Calculations on N on O's site in amorphous InGaZnO4 (at an O site originally bonded to Ga at 1.86 Å, In at 2.17 Å, Zn at 2.18 Å, Zn at 2.19 Å) with HSE (remark: a learned potential made the glass; not checked against measurements, and a related check on crystals missed; the RPA puts such levels lower in energy; one site in one model) yield a (+/-) CTL below the CBM of 0.54 eV.
Calculations on the reaction Ru(C6H6)(chd) → Ru(C6H6)* + chd (Ru(C6H6)(chd) = (benzene)(1,3-cyclohexadiene)ruthenium) on amorphous Ta2O5 with 4.7 OH per nm² (1.27 nm² cell, gas at 10 Pa) with transition-state theory on optB88-vdW//r2SCAN+rVV10 (remark: r2SCAN+rVV10 missed its lab check on sticking probabilities; a lower path may exist; one patch of a glass that a learned potential made; the saddle may be that of another motion; the slab has a lower form; with estimated vibrations) yield a log10 of net reaction events per site per second at 150 °C, disregarding competing reactions of -13.2, a log10 of net reaction events per site per second at 250 °C, disregarding competing reactions of -10.0, a log10 of net reaction events per site per second at 350 °C, disregarding competing reactions of -8.7 and a log10 of net reaction events per site per second at 450 °C, disregarding competing reactions of -7.7.
Calculations on AlH2–acac bond cleavage in AlH2(acac)*, leaving AlH2* and acac*, on Ir(111) (acac: acetylacetonate) with harmonic transition-state theory on RPBE//rev-vdW-DF2 (remark: a bond is so stretched that an adsorbate may be little more than its pieces; the path may rise further; the barrier may be far too high, as the path may not begin at the reactant's lowest pose; only an estimate, as no saddle converged) yield a log10(kf/s⁻¹) at 200 °C of -33.2, a log10(kf/s⁻¹) at 300 °C of -25.4, a log10(kf/s⁻¹) at 400 °C of -19.9 and a log10(k_rev/s⁻¹) at 300 °C, per site at unit coverages of -4.4.
With B2GP-PLYP-D3(BJ)//ωB97X-D3(BJ), we obtain for the reaction VO(NH2)(g) + e⁻ → V(NH2)(g) + O⁻(g) (remark: not checked against measurements) a thermodynamic energy threshold E_thr at 0 K of 5.12 eV.
Calculations on the initial uptake of (1-ethyl-1,4-cyclohexadiene)(ethylbenzene)ruthenium after the inhibitor pyridine (100 Pa; a full layer wherever it stays) on uncovered TiN(100) compared with amorphous SiO2 having an OH density of 4.1 nm⁻² (precursor at 10 Pa) with transition-state theory on optB88-vdW//r2SCAN+rVV10 (no better than guessing on published processes) (remark: r2SCAN+rVV10 missed its lab check on sticking probabilities; first steps on ideal surfaces, not a film's selectivity; one patch of a glass that a learned potential made; the limits are for a further step that takes 1 s or no time; the reference surface relaxed to a lower form; the slab has a lower form; this approach missed its lab check on selectivity; uptake on SiO2 is rough; uptake on TiN(100) may be too low) yield a lower bound on log10 of the TiN(100):SiO2 uptake-rate ratio at 250 °C of -57.4, a lower bound on log10 of the TiN(100):SiO2 uptake-rate ratio at 350 °C of -49.0, an upper limit of lg(R_TiN(100)/R_SiO2) at T = 250 °C of -52.8 and an upper limit of lg(R_TiN(100)/R_SiO2) at T = 350 °C of -43.1.
Calculations on trimethylaluminium adsorbed on OH-terminated amorphous HfO2 (6.7 OH nm⁻²) (1.19 nm² cell) with HSE06-D3(BJ)//r2SCAN+rVV10 (remark: not checked against measurements; one patch of a glass that a learned potential made) yield an E_ads of the molecule (negative = bound) of -1.84 eV.
Calculations on the removal of one surface atom as SiHCl2(g) on Si(110)-H surface (one H on each top Si atom) at an adsorbed HCl coverage of 4.8 per nm² (1.25 nm² cell) with r2SCAN+rVV10 (remark: not checked against measurements; a rebuilt layer, which a real surface needn't reach; an upper bound) yield a lowest removal energy found among the sites, with any ligands supplied by the surface of 2.90 eV.
Calculations on wurtzite AlN doped with Hf (6.25% of cation sites), charge-compensated by cation vacancies (2.08% of cation sites) ((0001) film at -1% biaxial strain, one quasi-random Al44Hf3N48 cell) with GGA-PBEsol (remark: the same calculation in HSE06 missed its lab check) yield a computed VBM–CBM gap (counting any defect levels) of 2.59 eV.
Calculations on the surface reaction IrF6* + AlH3* ⟶ IrF5* + AlH3F* on the Al/Ir-terminated IrAl(110) slab with rev-vdW-DF2 (remark: this method puts whole depositions too far uphill; the surface itself rearranges; a bond is so stretched that an adsorbate may be little more than its pieces) yield a surface reaction energy ΔE, each adsorbate in its own cell of -3.27 eV.
Calculations on an In atom (bonded to 6 O; 2.54 Å from the defect) at interstitial H (charge +1; as a hydroxyl; nearest metals Ga at 2.4 Å, In at 2.5 Å, Ga at 2.7 Å, Ga at 2.8 Å and In at 3.2 Å) in a-InGaZnO (In:Ga:Zn = 2:2:1) with LAK on r2SCAN geometries (remark: such values missed their lab check, which had only other elements; a learned potential made the glass) yield a QCC C_Q for In-115 of -285 MHz.
Calculations on Ti on Au(110) in pseudomorphic registry with r2SCAN+rVV10 (remark: this method missed its lab check on wetting) yield a ΔE per atom for adding monolayer 1 from unstrained bulk metal (< 0 for wetting) of -0.18 eV, an energy per atom to add ML 2, referenced to strain-free bulk metal of 0.34 eV, an energy per atom to add ML 3, referenced to strain-free bulk metal of -0.35 eV, a Δγ = (EML/sub − E_sub − N E_bulk)/A of -0.24 J m-2, a monolayer binding energy per adatom, relative to atoms in vacuum, for the first ML (> 0 if bound) of 5.05 eV and an energy of the substrate-capped first monolayer relative to the uncapped overlayer, per film atom of -0.68 eV.
With ωB97M(2)//PBE0-D3(BJ), we obtain for the gas-phase reaction AlCl2(OH) → AlCl(OH) + Cl (remark: not checked against measurements) a ΔH_diss(298 K) of the bond of 485.8 kJ mol⁻¹.
Calculations on MoOCl4 adsorbed on a full inhibitor layer of aniline (bound by aniline + OH* → C6H6N* + H2O; 4.5 per nm²), less one molecule per cell, on OH-terminated amorphous Al2O3 (7.2 OH nm⁻²) (1.11 nm² cell) with rev-vdW-DF2//r2SCAN+rVV10 (remark: not checked against measurements; includes a rearrangement of the surface; one patch of a glass that a learned potential made; the slab has a lower form) yield an E_ads of the molecule (negative = bound) of -0.92 eV.
With RPBE//r2SCAN+rVV10, we obtain for the clean C(100)-(2×1) surface of diamond, with symmetric dimers, after uptake of 23.7 H atoms/nm² (1.01 nm² cell) (remark: a rebuilt layer, which a real surface needn't reach; r2SCAN+rVV10 missed its lab check on level shifts; r2SCAN+rVV10's magnetism here may be an artefact) a change in the vacuum level from the unmodified surface, with potentials aligned deep in the slab of -2.73 eV.
With r2SCAN+rVV10, we obtain for the reaction Si-O + HF → Si-F + H-O of one molecule with one Si-O bond in organosilicate glass (SiCOH) with one methyl group to three Si (modelled as Si30C10O55H30) (at one 1.63 Å bond picked for a low product, with the attacked Si bonded to 3 O and 1 C, and the leaving O to 2 Si at an angle of 151° to the bond, before the molecule comes) (remark: the glass is a bond-switching model) a q_Bader(attacked Si) of 3.15 e and a Bader effective charge of the departing O atom of -1.65 e.
Calculations on the gas-phase reaction Ga(OEt)3 + H2O → Ga(OH)(OEt)2 + EtOH with transition-state theory on PBE0-D3(BJ) (remark: not checked against measurements; the saddle lies below the separated products; the reactants first form a complex; the barrier from the reactants' complex may be much higher) yield a common logarithm of the pseudo-unimolecular rate constant in s⁻¹ at 200 °C with the co-reactant at 100 Pa of 6.5, a common logarithm of the pseudo-unimolecular rate constant in s⁻¹ at 300 °C with the co-reactant at 100 Pa of 5.8 and a common logarithm of the pseudo-unimolecular rate constant in s⁻¹ at 400 °C with the co-reactant at 100 Pa of 5.3.
With LAK on r2SCAN geometries, we obtain for an O atom (bonded to 2 Ga and 1 Zn; 3.19 Å from the defect) at an O vacancy (charge 0; the missing O was bonded to 1 In, 1 Ga and 2 Zn; nearest metals Zn at 1.6 Å, Zn at 1.7 Å, In at 2.1 Å, Ga at 2.9 Å and Ga at 3.7 Å) in a-InGaZnO (In:Ga:Zn = 1:1:2) (remark: such values missed their lab check; a learned potential made the glass; includes a lasting rearrangement of the glass) a ¹⁷O NMR quadrupolar coupling parameter C_Q of 5.47 MHz.
Calculations on W(CO)3⁻ formation through loss of neutral N2 in DEA to gaseous W(CO)3(N2) with r2SCAN-D4//ωB97X-D3(BJ) (remark: not checked against measurements) yield a thermodynamic energy threshold E_thr at 0 K of -0.65 eV.
Calculations on the F-43m phase of SiGe with N-for-Ge substitution at 6.25% of the Ge positions (doping level 1.5×10²¹ cm⁻³) (ordered alloy, periodic array of neutral dopants, at the undoped r2SCAN lattice, site symmetry 3m, no spin-orbit coupling) with r²SCAN (remark: not checked against measurements; another form is close in energy, and other methods may prefer it; other states lie between the host-like edges) yield a computed ΔEg on doping (host-like band edges) of 0.036 eV.
Calculations on the CHCOH/Co(0001) adsorption system with r2SCAN+rVV10//rev-vdW-DF2 (remark: the same calculation in rev-vdW-DF2 missed its lab check on binding energies) yield a ΔG of adsorption at 200 °C and a pressure of 10 Pa, harmonic adsorbate model of -2.11 eV, a ΔG of adsorption at 300 °C and a pressure of 10 Pa, harmonic adsorbate model of -1.83 eV and a ΔG of adsorption at 400 °C and a pressure of 10 Pa, harmonic adsorbate model of -1.56 eV.
Calculations on the gas-phase dissociation GeHMe3 → GeHMe2 + CH3 with CCSD(T)//ωB97X-D3(BJ) (remark: not checked against measurements) yield a bond dissociation energy (BDE) at 0 K of 3.43 eV.
With r2SCAN + Landauer transport, we obtain for the (213) twin–matrix interface in NiSi (structure type MnP) (remark: this method missed its lab check on pure metals' clean boundaries) an areal resistance of 2.48 fΩ m², an average reflection probability R of 60.0 % and a specific Landauer conductance (per unit area) of 0.2417 ×10¹⁵ S/m².
With HSE06 ΔSCF, we obtain for a Si atom (bonded to 4 O at 1.60 to 1.65 Å; 4.8 Å from the defect's centre; 3.0 Å into the amorphous SiO2 from the interface) at interstitial H (charge +1; 4.8 Å into the amorphous SiO2 from the interface) in a stack of SiO2 on (001) silicon (model 3) (remark: atoms' shifts narrowly missed their lab check; one small model of the interface; the frozen core made Si's shifts 12% too large in test molecules; includes this model's interface dipole) a Si 2p core-level binding-energy shift ΔEB from the average peak position inside the pristine silicon of 4.57 eV.
With scalar-relativistic Hartree-Fock, we obtain for a neutral Rb atom interacting with a neutral Xe atom in vacuum (lowest electronic state found, head-on collision, by centre-of-mass energy) (remark: not checked against measurements) an apsis of the collision at 1 eV of 2.936 angstrom, an apsis of the collision at 3 eV of 2.541 angstrom, an apsis of the collision at 10 eV of 2.116 angstrom, an apsis of the collision at 30 eV of 1.721 angstrom, an apsis of the collision at 100 eV of 1.301 angstrom and an apsis of the collision at 300 eV of 0.976 angstrom.
As measured, ZrAl3 (phase not stated) has a work function of 3.31 eV (1400 K, approximate). With rev-vdW-DF2, we obtain for a (101)-oriented surface of tetragonal ZrAl3 (#139) (outer planes as cut: Zr/Al/Al/Al at depths of 0.0/0.5/1.0/1.5 Å, axes: 4.0 × 4.0 × 17.3 Å) (remark: not checked against measurements) an electron work function of 3.73 eV.
Calculations on an O atom (neighbours Ga at 1.82 Å (which has 3 O), Ga at 1.99 Å (5 O), In at 2.18 Å (5 O); 5.64 Å from the defect) at an O vacancy holding one H (charge 0; as H on metal; the missing O was bonded to 1 In, 1 Ga and 2 Zn; nearest metals Zn at 1.7 Å, Zn at 1.9 Å, Ga at 2.2 Å, In at 2.4 Å and Ga at 3.5 Å) in a-InGaZnO (In:Ga:Zn = 1:4:1) with LAK on r2SCAN geometries (remark: a learned potential made the glass; this form is never the stable one in HSE06) yield a l = 0 component of the spin population in the atom's PAW augmentation sphere of 0.006 electrons and a spin-up minus spin-down p occupancy of the atom's PAW sphere of 0.086 electrons.
With HSE06 ΔSCF on r2SCAN+rVV10 geometries, we obtain for a surface O atom (bonded to Si, and to Si of the adsorbate; 0.4 Å below the adsorbate-free surface's top heavy atom) beside the adsorbed product of the step O-SiCl3* + H2O → O-SiCl2(OH)* + HCl (earlier: SiCl4 binds at O-H and loses Cl as HCl) on α-cristobalite SiO2(101) with 4.9 Q³ silanols/nm² (coverage 0.61 per nm²) (remark: its lab check passed, but had no case like this; the product may have lower forms) an O 1s binding energy (referenced to the vacuum level of the adsorbate-free surface, calibrated to one measured line) of 538.14 eV and a binding energy offset of the oxygen 1s photoemission peak from the substrate's own peak of 0.19 eV.
Calculations on polar orthorhombic (Pca21) HfO2 with Y on 6.25% of the cation sites and compensating vacancies on 1.56% of the O sites ((111) film at +2% biaxial strain, one quasi-random Hf30Y2O63 cell) with r²SCAN (remark: not checked against measurements) yield a cell parameter a of 5.305 angstrom, a lattice constant b of 5.090 angstrom and a cell length c of 5.121 angstrom.
Calculations on the gas-phase dissociative electron attachment e⁻ + Mn(EtCp)2 → Mn(EtCp)⁻ + EtCp with B2GP-PLYP-D3(BJ)//ωB97X-D3(BJ) (remark: not checked against measurements; a ground state's spin is unsure) yield a thermodynamic energy threshold E_thr at 0 K of 2.10 eV.
Calculations on gaseous HfCp2(NH2)2 (name: diamidobis(cyclopentadienyl)hafnium) with PBE0-D3(BJ)//ωB97X-D3(BJ) (remark: not checked against measurements) yield a vertical ionisation energy (VIE) of 7.19 eV and a first adiabatic ionization energy of 6.99 eV.
Calculations on the reaction CoF(NH2)(g) → CoF(g) + NH2(g) with r2SCAN-D4//ωB97X-D3(BJ) (remark: not checked against measurements; an electronic state is unsure; a ground state's spin is unsure) yield a bond dissociation energy (BDE) at 0 K of 3.59 eV.
Calculations on C substituting for Si at the coincidence interface of tetragonal MoSi2(110) with Si-terminated 3C-SiC(111) (one solute atom per 0.71 nm², matched at 4:9 surface cells, rotated by 0.1°, SiC strained by -2% and -2.3%) with r²SCAN (remark: this method missed its lab check; an idealized interface, with no sites tried inside the SiC; a lower, rearranged form isn't counted; may not be fully relaxed) yield a solute-induced change in the work of separation per solute atom in the Rice-Wang model, solute on the MoSi2 side after fracture (negative = embrittling) of 0.40 eV and a change in work of separation per unit area, solute on the MoSi2 fracture surface of 0.09 J m-2.